{"formula": "a free-standing (001) film of 2 cation layers cut from monoclinic (P21/c) Hf0.5Zr0.5O2", "case": "Hf and Zr in alternate planes, in-plane lattice relaxed, with areas as cut, bare", "xc": "r2SCAN+rVV10", "remark": "this method missed its lab check; the film left that phase as it relaxed, and what it became depends on the search", "change from the bulk in the spacing between cation layers 1 and 2 (counted from the surface, mean of both faces) [%]": -7.6}
{"formula": "free-standing (011) slab of polar orthorhombic (Pca21) HfO2 with 8 cation layers", "case": "c as the polar axis, uptake of 4 H2O per surface plus transfer of 1 H⁺ from the positive to the negative surface, cell area 37 Å²", "xc": "r2SCAN+rVV10", "remark": "not checked against measurements", "change from the bulk in the spacing between cation layers 1 and 2 (counted from the polarization's positive face) [%]": -6.9, "change from the bulk in the spacing between cation layers 2 and 3 (counted from the polarization's positive face) [%]": 3.3, "change from the bulk in the spacing between cation layers 3 and 4 (counted from the polarization's positive face) [%]": -1.1, "change from the bulk in the spacing between cation layers 4 and 5 (counted from the polarization's positive face) [%]": 0.5, "change from the bulk in the spacing between cation layers 5 and 6 (counted from the polarization's positive face) [%]": -0.2, "change from the bulk in the spacing between cation layers 6 and 7 (counted from the polarization's positive face) [%]": 0.7}